Fd-3m LuRh2(111)/Pna2_1 BeSiN2(010) interface; r2SCAN+rVV10 (remark: this method failed a lab check: work of separation); ideal work of separation (W_sep): 2.82 J m⁻²
P6_3/mmc MoS2(0001)/P4/nmm BiOF(001) interface; r2SCAN+rVV10; ideal work of separation (W_sep): 0.39 J m⁻²; smallest cross-interface atomic separation: 3.10 angstrom; dipole-induced potential shift at the interface: -0.06 eV
Im-3m Li(110)/Pnma GdAlO3(100) interface; r2SCAN+rVV10 (remark: this method failed a lab check: work of separation); ideal work of separation (W_sep): 1.39 J m⁻²
Im-3m Li(110)/I-43m Pd16S7(110) interface; r2SCAN+rVV10; ideal work of separation (W_sep): 2.81 J m⁻²; smallest cross-interface atomic separation: 2.18 angstrom; interfacial contact potential: -2.19 eV
Fm-3m K2O(111)/Pnma SnS(100) interface; r2SCAN+rVV10; ideal work of separation (W_sep): 0.35 J m⁻²; smallest cross-interface atomic separation: 3.37 angstrom; dipole-induced potential shift at the interface: -1.37 eV
Ce(001) on Ti2N(111) (anti-rutile structure); r2SCAN+rVV10; separation work: 2.32 J m⁻²; interfacial work of adhesion (bounded above by 2γ of the metal): 2.32 J m⁻²; Young–Dupré contact angle: 54 °; interfacial separation: 2.45 angstrom
Pm-3m Ni3Ge(100)/I4/mmm Bi2O2Se(112) interface; r2SCAN+rVV10 (remark: this method failed a lab check: work of separation); ideal work of separation (W_sep): 2.15 J m⁻²
I-4 Ni3P(110)/Fm-3m CoSi2(110) interface; r2SCAN+rVV10; ideal work of separation (W_sep): 3.09 J m⁻²; smallest cross-interface atomic separation: 2.16 angstrom; interfacial contact potential: -0.14 eV